First-principles data

* reaction Si(SiH3)F2-SiH3 + H2O (Si-Si cleavage, aqueous, Si cluster model), +3 explicit H2O, pure H2O, associative: ωB97M-V/C-PCM//B3LYP-D4 (remark: this method missed its lab check; the change with temperature is unreliable) log10 of the Eyring rate per bond in s⁻¹ (80 °C, in pure water) -2.4, log10 of the Eyring rate per bond in s⁻¹ (160 °C, in pure water) -1.2
* reaction SiH2(OH)-SiH2SiH3 + F⁻ (Si-Si cleavage, aqueous, Si cluster model), 3 extra explicit H2O, [etchant] = 1 M, associative pathway: PBE0-D3(BJ)/SMD//B3LYP-D4 (remark: this method missed its lab check; the change with temperature is unreliable) log10 of the Eyring rate per bond in s⁻¹ (80 °C, 1 mol/L of etchant) 3.5
* the aqueous cleavage of the Si-H bond of Si(OSiH3)3-H (a cluster model of silicon's native oxide) by HF with HCl, 3 further explicit waters, etchant at 1 mol/L, its parts already together, associative path: r2SCAN-D4/SMD//B3LYP-D4 (remark: this method missed its lab check; the change with temperature is unreliable) log10 of the Eyring rate per bond in s⁻¹ (80 °C, 1 mol/L of preassociated etchant) -2.0
* aqueous oxidation of the Si-Si bond of Si(BH3⁻)(SiH3)(OH)-SiH3 (a cluster model of silicon with boron) by H2O2, extra explicit H2O: 3, etchant: 1 mol/L, mechanism: one-step oxidation: LC-ωPBE-D3(BJ)/SMD//B3LYP-D4 (remark: this method missed its lab check; the change with temperature is unreliable) log10 of the Eyring rate per bond in s⁻¹ (80 °C, 1 mol/L of etchant) -11.6
* aqueous cleavage of the Si-C bond of Si(OH)3-CH2Cl (a cluster model of a low-k film, as made or after a plasma) by F⁻, 3 extra explicit H2O, [etchant] = 1 M, associative pathway: r2SCAN-D4/SMD//B3LYP-D4 (remark: this method missed its lab check; the change with temperature is unreliable) log10 of the Eyring rate per bond in s⁻¹ (80 °C, 1 mol/L of etchant) -6.0
* the aqueous cleavage of the Si-O bond of SiF2-O in the ring SiF2O(SiH2O)3 (a cluster model of SiO2) by HF, 3 further explicit waters, etchant at 1 mol/L, associative path: r2SCAN-D4/SMD//B3LYP-D4 (remark: this method missed its lab check; the change with temperature is unreliable) log10 of the Eyring rate per bond in s⁻¹ (80 °C, 1 mol/L of etchant) 5.4
* the aqueous cleavage of the Si-N bond of SiF3-NHSiH3 (a cluster model of silicon nitride) by water (helped by H2PO4⁻), 3 further explicit waters, etchant at 1 mol/L, associative path: r2SCAN-D4/SMD//B3LYP-D4 (remark: this method missed its lab check; the change with temperature is unreliable; ωB97M-V's Si-N barriers are far below those from measured etch rates) log10 of the Eyring rate per bond in s⁻¹ (80 °C, 1 mol/L of etchant) 6.3, log10 of the Eyring rate per bond in s⁻¹ (160 °C, 1 mol/L of etchant) 7.7
* wet-etch step in which aqueous OH⁻ breaks the Ge-Sn bond of the GeSn cluster model Ge(OH)3-SnH3, 3 extra explicit H2O, [etchant] = 1 M, associative pathway: LC-ωPBE-D3(BJ)/SMD//B3LYP-D4 (remark: this method missed its lab check; the change with temperature is unreliable) log10 of the Eyring rate per bond in s⁻¹ (80 °C, 1 mol/L of etchant) -1.1
* aqueous-phase oxidation of GeH2(OH)-TeGeH3 (a model cluster for GeTe) with Br2 at the Ge-Te bond, with 3 extra water molecules treated explicitly, 1 mol L⁻¹ etchant, oxidation via a multistep mechanism: LC-ωPBE-D3(BJ)/SMD//B3LYP-D4 (remark: this method missed its lab check; the change with temperature is unreliable; rough, as its top isn't a saddle) log10 of the Eyring rate per bond in s⁻¹ (80 °C, 1 mol/L of etchant) 4.7
* the aqueous cleavage of the Si-O bond of SiH2(OH)-OSiH3 (a cluster model of hydrogen silsesquioxane) by HF with H3O⁺, 3 further explicit waters, etchant at 1 mol/L, its parts already together, associative path: LC-ωPBE-D3(BJ)/SMD//B3LYP-D4 (remark: this method missed its lab check; the change with temperature is unreliable) log10 of the Eyring rate per bond in s⁻¹ (80 °C, 1 mol/L of preassociated etchant) 2.3
* the aqueous cleavage of the Si-N bond of SiF3-NHSiH3 (a cluster model of silicon nitride) by NH2OH (by its O), 3 further explicit waters, etchant at 1 mol/L, associative path: r2SCAN-D4/SMD//B3LYP-D4 (remark: this method missed its lab check; the change with temperature is unreliable; another path, with a much lower barrier, may be taken instead; ωB97M-V's Si-N barriers are far below those from measured etch rates) log10 of the Eyring rate per bond in s⁻¹ (80 °C, 1 mol/L of etchant) 7.1
* H3O⁺-assisted hydrolytic Si–C bond rupture in aqueous medium (Si(OH)3-CH2SiH3 cluster for SiC or SiCO), no further explicit waters, etchant at 1 mol/L, direct path with no adduct: LC-ωPBE-D3(BJ)/SMD//B3LYP-D4 (remark: this method missed its lab check; the change with temperature is unreliable; with so few waters the separated reactants lie too high, so the etchant seems too reactive) log10 of the Eyring rate per bond in s⁻¹ (80 °C, 1 mol/L of etchant) -5.3, log10 of the Eyring rate per bond in s⁻¹ (160 °C, 1 mol/L of etchant) -2.9
* Si–O bond-breaking reaction of Si(OH)3-OTi(OH)3 (a molecular model of titanium silicate) with HF and H3O⁺ acting together in water, associative mechanism, 3 additional explicit waters, preformed etchant complex at 1 mol/L: PBE0-D3(BJ)/SMD//B3LYP-D4 (remark: this method missed its lab check; the change with temperature is unreliable; the metal has fewer neighbors than in many solids, so may react far more easily than its film; the metal may hold too few waters; forms with a further bridge, which can be much lower, were left out) log10 of the Eyring rate per bond in s⁻¹ (80 °C, 1 mol/L of preassociated etchant) 5.0
* the aqueous cleavage of the Si-Ge bond of Si(GeH3)(OH)2-GeH3 (a cluster model of SiGe) by water, 3 further explicit waters, in pure water, associative path: LC-ωPBE-D3(BJ)/SMD//B3LYP-D4 (remark: this method missed its lab check; the change with temperature is unreliable; ωB97M-V's barriers for Ge and SiGe are far above those from measured etch rates) log10 of the Eyring rate per bond in s⁻¹ (80 °C, in pure water) -2.3, log10 of the Eyring rate per bond in s⁻¹ (160 °C, in pure water) -1.2
* aqueous oxidation of the Si-Si bond of SiF-Si across the dimer of a nine-atom cage cut from Si(100) and capped with H (a cluster model of silicon) by HO2⁻, with 3 extra water molecules treated explicitly, 1 mol L⁻¹ etchant, oxidation via a multistep mechanism: PBE0-D3(BJ)/SMD//B3LYP-D4 (remark: this method missed its lab check; the change with temperature is unreliable) log10 of the Eyring rate per bond in s⁻¹ (80 °C, 1 mol/L of etchant) 5.3
* the aqueous cleavage of the Si-N bond of Si(NH2)3-NHSiH3 (a cluster model of silicon nitride) by water (helped by NH4⁺), 3 further explicit waters, etchant at 1 mol/L, associative path: PBE0-D3(BJ)/SMD//B3LYP-D4 (remark: this method missed its lab check; the change with temperature is unreliable; probably overstates the barrier, as another protonated group would leave first; ωB97M-V's Si-N barriers are far below those from measured etch rates) log10 of the Eyring rate per bond in s⁻¹ (80 °C, 1 mol/L of etchant) 5.3